Simulation summary

1. AgIn [P4/mmm]: PBEsol mean density of states in a window of roughly ±0.2 eV centred on E$_{F}$ 0.332 states/eV per atom, ⟨v$_{F}$⟩ 12.41 10⁵ m/s
2. Fe2Co4InGe [R-3m]: PBE (remark: doubtful) mean density of states in a window of roughly ±0.2 eV centred on E$_{F}$ 0.366 states/eV per atom, degree of spin polarisation around E$_{F}$ 2.98 %
3. TiW$_{2}$NbC$_{4}$ [Pmm2], external pressure of 10 GPa: PBE mean density of states in a window of roughly ±0.2 eV centred on E$_{F}$ 0.604 states/eV per atom
4. zinc-blende Sn$_{0.5}$Ge$_{0.5}$: LDA (remark: doubtful) mean density of states in a window of roughly ±0.2 eV centred on E$_{F}$ 0.076 states/eV per atom
5. TiTaCo$_{2}$ [P4/mmm]: r2SCAN+rVV10 mean density of states in a window of roughly ±0.2 eV centred on E$_{F}$ 0.757 states/eV per atom, ⟨v$_{F}$⟩ 2.854 10⁵ m/s
6. RhCo [R$\bar{3}$m], +2% uniaxial deformation along [1$\bar{1}$00], cell otherwise fixed: PBEsol mean density of states in a window of roughly ±0.2 eV centred on E$_{F}$ 1.536 states/eV per atom, ⟨v$_{F}$⟩ 3.547 10⁵ m/s, degree of spin polarisation around E$_{F}$ -20.94 %, largest single-site spin moment (m$_{max}$) 1.770 Bohr magnetons, strain-induced change in total energy 6.198 meV per atom, uniaxial stress σ (positive in tension) 8.326 GPa
7. SrBaRhO$_{4}$ [I4mm], +1.2% isotropic strain within the (001) plane: PBEsol (remark: doubtful) mean density of states in a window of roughly ±0.2 eV centred on E$_{F}$ 0.605 states/eV per atom, degree of spin polarisation around E$_{F}$ -29.11 %, largest single-site spin moment (m$_{max}$) 0.487 Bohr magnetons
8. TaMoTe4 [Pm]: LDA mean density of states in a window of roughly ±0.2 eV centred on E$_{F}$ 0.590 states/eV per atom
9. W$_{3}$Ni$_{2}$ [Immm], at the lattice parameters of Fe$_{3}$Ni$_{2}$: r2SCAN mean density of states in a window of roughly ±0.2 eV centred on E$_{F}$ 0.679 states/eV per atom
10. HfZrNbN$_{3}$ [Imm2], +1.6% isotropic strain within the (001) plane: PW91 mean density of states in a window of roughly ±0.2 eV centred on E$_{F}$ 0.350 states/eV per atom
11. B2 YRh [Pm$\bar{3}$m]: PBEsol (remark: doubtful) mean density of states in a window of roughly ±0.2 eV centred on E$_{F}$ 0.360 states/eV per atom, ⟨v$_{F}$⟩ 3.693 10⁵ m/s
12. Li$_{3}$Al$_{2}$Bi$_{2}$ [C2/m], +2% equibiaxial strain in (010), other strain components zero: PBEsol mean density of states in a window of roughly ±0.2 eV centred on E$_{F}$ 0.237 states/eV per atom, strain-induced change in total energy 4.808 meV per atom, average in-plane stress (tensile positive) 1.671 GPa